LDA predicts that wurtzite-type ZnO containing Zr at 2.08% of cation sites and charge-balancing cation vacancies at 2.08% of cation sites (unstressed, disorder represented by a single Zn46ZrO48 quasirandom cell) (remark: not checked against measurements) has a thickness-mode electromechanical coupling coefficient kt² of 8.4 %.